DFT results

1. gaseous AlPhCl2, name: dichloro(phenyl)aluminium: ωB97M-V//ωB97X-D3(BJ) Al 3p weight in the excess-electron MO of the relaxed anion 38 %, Al 3s weight in the excess-electron MO of the relaxed anion 28 %, Cl 3p weight in the excess-electron MO of the relaxed anion 13 %, C 2p weight in the excess-electron MO of the relaxed anion 8 %, excess-electron MO fraction outside the free atoms' occupied AO shells (optimized anion) 9 %, r_rms of the extra electron's orbital in the relaxed anion 2.2 Å
2. gaseous AlMe2(SH), name: dimethyl(sulfanyl)aluminium: ωB97M-V//ωB97X-D3(BJ) Al 3p weight in the excess-electron MO of the relaxed anion 45 %, Al 3s weight in the excess-electron MO of the relaxed anion 20 %, S 3p weight in the excess-electron MO of the relaxed anion 7 %, H 1s weight in the excess-electron MO of the relaxed anion 6 %, C 2p weight in the excess-electron MO of the relaxed anion 5 %, excess-electron MO fraction outside the free atoms' occupied AO shells (optimized anion) 15 %
3. gaseous AlH(OtBu), name: (tert-butoxo)hydridoaluminium: ωB97M-V//ωB97X-D3(BJ) Al 3p weight in the excess-electron MO of the relaxed anion 45 %, Al 3s weight in the excess-electron MO of the relaxed anion 34 %, H 1s weight in the excess-electron MO of the relaxed anion 15 %, r_rms of the extra electron's orbital in the relaxed anion 2.0 Å